{"compound": "Ba4ZnGa", "space_group": "P4/mmm", "method": "r²SCAN+rVV10", "magnetisation [T]": 0.011, "spin polarisation at Fermi level [%]": -8}
{"compound": "Zn₂Ca₂LiP₃", "space_group": "P6₃/mmc, no. 194", "method": "r²SCAN", "energy above hull [meV/atom]": 21, "cohesive energy [eV/atom]": 3.31, "density [g/cm³]": 3.38}
{"compound": "AlIr₂Co₂Hf₂Mg", "space_group": "P-4m2, no. 115", "method": "r²SCAN", "mean Bader basin volume (Mg) [Å³]": 5.0, "mean Bader basin volume (Hf) [Å³]": 12.5, "mean Bader basin volume (Co) [Å³]": 15.6, "mean Bader basin volume (Ir) [Å³]": 26.6, "mean Bader basin volume (Al) [Å³]": 6.5}
{"compound": "PtPd₄Ni", "space_group": "C2/m, no. 12", "method": "r²SCAN", "elastic constant (C11) [GPa]": 312, "elastic constant (C12) [GPa]": 147, "elastic constant (C13) [GPa]": 128, "elastic constant (C22) [GPa]": 291, "elastic constant (C23) [GPa]": 141, "elastic constant (C33) [GPa]": 298}